Computed values

5-layer stack of WS2 in AbA BcB CaC AcA BaB stacking, site letters run upward through the stack, cations lowercase and anions uppercase / optB86b-vdW (remark: not checked against measurements) / difference in mean electrostatic potential at the atomic sites (layer 2 minus layer 1, counted from the bottom): -49.7 mV / difference in mean electrostatic potential at the atomic sites (layer 3 minus layer 2, counted from the bottom): -57.8 mV / difference in mean electrostatic potential at the atomic sites (layer 4 minus layer 3, counted from the bottom): -0.1 mV / difference in mean electrostatic potential at the atomic sites (layer 5 minus layer 4, counted from the bottom): 49.7 mV
5-layer stack of MoS2 in AbA BcB CbC BcB CbC stacking, site letters run upward through the stack, cations lowercase and anions uppercase / optB86b-vdW (remark: not checked against measurements) / difference in mean electrostatic potential at the atomic sites (layer 2 minus layer 1, counted from the bottom): -49.2 mV / difference in mean electrostatic potential at the atomic sites (layer 3 minus layer 2, counted from the bottom): -1.2 mV / difference in mean electrostatic potential at the atomic sites (layer 4 minus layer 3, counted from the bottom): -0.1 mV / difference in mean electrostatic potential at the atomic sites (layer 5 minus layer 4, counted from the bottom): -7.7 mV
5-layer stack of BN in Ab Bc Ca Ac Ba stacking, site letters run upward through the stack, cations lowercase and anions uppercase / rev-vdW-DF2 (remark: not checked against measurements) / difference in mean electrostatic potential at the atomic sites (layer 2 minus layer 1, counted from the bottom): 162.8 mV / difference in mean electrostatic potential at the atomic sites (layer 3 minus layer 2, counted from the bottom): 141.0 mV / difference in mean electrostatic potential at the atomic sites (layer 4 minus layer 3, counted from the bottom): -1.5 mV / difference in mean electrostatic potential at the atomic sites (layer 5 minus layer 4, counted from the bottom): -160.8 mV